Crystal, Case, Method, Remark, Piezoelectric constant e31 [C/m²], Piezoelectric constant e32 [C/m²], Piezoelectric constant e15 [C/m²], Piezoelectric constant e24 [C/m²]
"polar orthorhombic (Pca21) ZrO2 with Mg on 3.12% of the cation sites, compensating vacancies on 1.56% of the O sites and uncompensated vacancies on 3.12% of the O sites", "stress-free, one quasi-random Zr31MgO61 cell, single domain, axis 1 the long one and 3 along the polarization as counted from fluorite", hybrid DFT (HSE06), not checked against measurements, -0.83, -1.15, 0.00, 0.91
polar orthorhombic (Pca21) ZrO2 with V on 3.12% of the cation sites and N on 1.56% of the anion sites, "stress-free, one quasi-random Zr31VO63N cell, single domain, axis 1 the long one and 3 along the polarization as counted from fluorite", DFT-LDA, not checked against measurements, -2.46, -2.56, -0.52, 0.60